DFT results

compound & space group & case & method & remark & avg. 1NN radial relaxation around the defect (+ outward, − inward) [Å] & largest displacement magnitude among host-lattice atoms [Å] \\
\hline
Ge5S2Te3 & Cm & neutral Te vacancy (site 1 of 3), 30-atom cell & PBEsol & - & -0.303 & 0.911 \\
LaY3Al8 & P-4m2 & neutral La-on-Y antisite defect (La_Y) (next to 12 Al, 2 La and 2 Y), 24-atom cell & PBE & - & 0.025 & 0.055 \\
schafarzikite-type NiSb2O4 & - & neutral vacant O site (Va_O) (next to 2 Ni and 1 Sb), 28-atom cell & PBEsol & not the ground state & -0.183 & 0.407 \\
Mo6PtAl & Pm-3 & neutral Mo vacancy, 32-atom cell & PBEsol & - & -0.016 & 0.146 \\
TiW2B6 & R-3m & neutral W-on-Ti antisite, 36-atom cell & r2SCAN & - & 0.015 & 0.018 \\
InAlGaN3 & Pmm2 & neutral vacant In site (Va_In) (site 2 of 2), 24-atom cell & PBE & - & 0.225 & 0.260 \\
ordered In0.5Ga0.5S0.75Se0.25 & P3m1 & neutral S-on-Se antisite defect (S_Se), under +1.5% of biaxial strain in the (0001) plane, 32-atom cell & PBE+D3(BJ) & - & -0.023 & 0.025 \\
ordered Ga0.5Al0.5N & Pmc2_1 & neutral vacant N site (Va_N) (site 1 of 2), 32-atom cell & PBE & - & -0.037 & 0.109 \\
ordered SnSi1.5Ge1.5C & Cm & neutral Sn-on-Ge antisite defect (Sn_Ge) (next to 3 Si), 30-atom cell & LDA & - & 0.151 & 0.151 \\
TiN & P6_3/mmc & neutral vacant N site (Va_N), 36-atom cell & PBEsol & - & 0.056 & 0.117 \\
ordered Ge2.5Si0.5N4 & R-3m & neutral vacant N site (Va_N) (next to 4 Ge), 28-atom cell & PBEsol & - & -0.024 & 0.153 \\
thortveitite-type In2Si2O7 & - & neutral vacant Si site (Va_Si), 33-atom cell & PBE & - & 0.088 & 0.463 \\
half-Heusler YPtSb & - & neutral vacant Sb site (Va_Sb), 24-atom cell & PBEsol & - & 0.122 & 0.122 \\
GeSi5N8 & F-43m & neutral Ge-on-Si antisite (6-fold site), 28-atom cell & PBEsol & - & 0.064 & 0.075 \\
W2MoGe2Si4 & Fmm2 & neutral Ge-on-Si antisite (next to 1 Ge, 3 Mo, 4 Si and 2 W), 27-atom cell & r2SCAN & - & 0.023 & 0.031 \\
WMoSe2Te2 & P3m1 & neutral Se vacancy (site 3 of 4), 36-atom cell & rev-vdW-DF2 & - & 0.069 & 0.144 \\